First-principles data

(001)Si/SiO<sub>2</sub> structure (model no. 3), Si atom (bonded to 1 F at 1.61 Å and 3 Si at 2.31 to 2.37 Å; bonded to the added F; 0.9 Å into the Si from the interface) at a Si dangling bond (backed by three Si, a centre of the Pb family) with added F (charge 0; 0.5 Å into the Si from the interface) in a stack | HSE06 ΔSCF (remark: atoms' shifts narrowly missed their lab check; one small model of the interface; the frozen core made Si's shifts 12% too large in test molecules) | Si 2p core-level shift relative to the same atom in the defect-free structure 1.00 eV
diamond cubic elemental silicon [Fd-3m, cubic], substitutional Cu (Cu<sub>Si</sub>), charge -1, atom: Si with 1 Cu at 2.27 Å and 3 Si at 2.32 to 2.37 Å, 2.3 Å from the defect | HSE06 ΔSCF on r2SCAN geometries (remark: such values missed their lab check; the ground state's spin is unsure; one k-point can split like atoms by about 0.3 eV; the frozen core may make Si's shifts 10 to 20% too large) | E<sub>B</sub>(Si 2p) − E<sub>B</sub>(Si 2p, perfect crystal) -0.99 eV
SiO2 on 3C-SiC(001), mean line of the regular Si atoms inside the amorphous SiO2 in a stack | r2SCAN ΔSCF on HSE06 geometries (remark: one small model of the interface; the frozen core made Si's shifts 12% too large in test molecules; includes this model's interface dipole) | core-level Si 2p binding-energy shift (relative to the mean line inside the 3C-SiC) 2.56 eV
SiO<sub>2</sub>/Si<sub>0.75</sub>Ge<sub>0.25</sub>(110) strained to Si, Si atom (bonded to 3 Si at 2.34 to 2.38 Å; 2.3 Å from the defect's centre; 2.5 Å into the Si0.75Ge0.25 from the interface) at a Si vacancy (charge -1; spin moment 1 μB; 4.5 Å into the Si0.75Ge0.25 from the interface) in a stack | PBEsol ΔSCF on HSE06 geometries (remark: atoms' shifts narrowly missed their lab check; one small model of the interface; the mean of any spin-split line; the frozen core made Si's shifts 12% too large in test molecules) | ΔBE(Si 2p) vs. the interior average of defect-free Si<sub>0.75</sub>Ge<sub>0.25</sub> -1.05 eV
4H-carborundum [P6<sub>3</sub>mc, hexagonal], W at an interstitial site (W<sub>i</sub>), 4H polytype, charge 0, atom: Si with 4 C at 1.78 to 1.88 Å, 4.0 Å from the defect | HSE06 ΔSCF on r2SCAN geometries (remark: such values missed their lab check; the frozen core may make Si's shifts 10 to 20% too large) | ΔE<sub>B</sub>(Si 2p) relative to the same site in the perfect lattice -0.23 eV | Si 2p core-level shift with respect to the site-averaged pristine bulk value -0.25 eV
Si<sub>4</sub>O<sub>5</sub>N<sub>2</sub> film on the Si(001) substrate, Si atom (bonded to 3 O at 1.61 to 1.64 Å and 1 Si at 2.40 Å; bonded to the added O; 0.3 Å into the Si from the interface) at interstitial O (charge 0; 0.9 Å into the Si from the interface) in a stack | PBEsol ΔSCF on HSE06 geometries (remark: atoms' shifts narrowly missed their lab check; one small model of the interface; the frozen core made Si's shifts 12% too large in test molecules) | Si 2p binding energy shift with respect to the average in the interior of defect-free silicon 2.32 eV | initial-state term of the Si 2p XPS chemical shift, measured from the mean peak position within the Si layer of the defect-free model 1.25 eV | final-state component of the Si 2p CLS (vs. defect-free Si interior average) 1.07 eV
HfSiO<sub>4</sub> film on the Si(001) substrate, Si atom (bonded to 3 Si at 2.37 to 2.42 Å; 0.0 Å from the defect's centre; 0.2 Å into the Si from the interface) at a Si dangling bond (backed by three Si) (charge -1; 0.2 Å into the Si from the interface) in a stack | r2SCAN ΔSCF on HSE06 geometries (remark: atoms' shifts narrowly missed their lab check; one small model of the interface; the frozen core made Si's shifts 12% too large in test molecules) | Si 2p binding energy shift with respect to the average in the interior of defect-free silicon -1.42 eV